Computed values

## single Ag_ad on bare, dimerized Ge(100) (buckled, p(2×2)), unreacted with the surface
rev-vdW-DF2 results
remark: the same calculation in r2SCAN+rVV10 missed its lab check; may include a change of the surface itself
energy gain on adsorption of an isolated atom, E(slab) + E(free atom) − E(adatom/slab): 1.92 eV

## isolated Al adatom on O-terminated TiN(111) (a full O monolayer in place of the next N layer), unreacted with the surface
DFT-PBEsol results
remark: the same calculation in r2SCAN+rVV10 missed its lab check; an idealized termination
energy gain on adsorption of an isolated atom, E(slab) + E(free atom) − E(adatom/slab): 3.74 eV

## one adsorbed Co atom on the bare (110) surface of GaAs, including any reaction with the surface
r2SCAN+rVV10 results
remark: this method missed its lab check; it reacts with the surface, and a lower structure may well be missing
energy gain on adsorption of an isolated atom, E(slab) + E(free atom) − E(adatom/slab): 3.09 eV

## single Mo adatom on α-cristobalite SiO2(101) with 4.9 Cl per nm², unreacted with the surface
r2SCAN+rVV10 results
remark: this method missed its lab check; rests on an intact structure that is metastable against reacting with the surface
energy gain on adsorption of an isolated atom, E(slab) + E(free atom) − E(adatom/slab): 0.24 eV

## single In adatom on hydroxylated α-Al2O3(0001), with 15.3 bridging OH per nm², unreacted with the surface
rev-vdW-DF2 results
remark: the same calculation in r2SCAN+rVV10 missed its lab check
energy gain on adsorption of an isolated atom, E(slab) + E(free atom) − E(adatom/slab): 0.88 eV

## one Co atom adsorbed on bare NiSi(010) (Pnma, b < a and b < c), including any reaction with the surface
r2SCAN+rVV10 results
remark: this method missed its lab check; it reacts with the surface, and a lower structure may well be missing; the thin slab distorts; the surface is metastable, as it has a lower form
energy gain on adsorption of an isolated atom, E(slab) + E(free atom) − E(adatom/slab): 5.03 eV

## In monomer on Cu(100), unreacted with the surface
RPBE results
remark: the same calculation in r2SCAN+rVV10 missed its lab check
energy gain on adsorption of an isolated atom, E(slab) + E(free atom) − E(adatom/slab): 2.29 eV

## one adsorbed Rh atom on the bare (100) surface of TaC, unreacted with the surface
RPBE results
remark: the same calculation in r2SCAN+rVV10 missed its lab check
energy gain on adsorption of an isolated atom, E(slab) + E(free atom) − E(adatom/slab): 4.23 eV

## single Mo adatom on β-Si3N4(0001) with 6.0 Si-H and 6.0 NH per nm², including any reaction with the surface
rev-vdW-DF2 results
remark: the same calculation in r2SCAN+rVV10 missed its lab check; it reacts with the surface, and a lower structure may well be missing
energy gain on adsorption of an isolated atom, E(slab) + E(free atom) − E(adatom/slab): 1.19 eV

## single W_ad on bare, dimerized Si(100) (buckled, p(2×2)), unreacted with the surface
r2SCAN+rVV10 results
remark: this method missed its lab check; may include a change of the surface itself
energy gain on adsorption of an isolated atom, E(slab) + E(free atom) − E(adatom/slab): 5.69 eV

## a single Ir adatom on Ru(0001), unreacted with the surface
r2SCAN+rVV10 results
remark: this method missed its lab check
energy gain on adsorption of an isolated atom, E(slab) + E(free atom) − E(adatom/slab): 6.13 eV

## Al monomer on Pt(111), unreacted with the surface
RPBE results
remark: the same calculation in r2SCAN+rVV10 missed its lab check
energy gain on adsorption of an isolated atom, E(slab) + E(free atom) − E(adatom/slab): 4.42 eV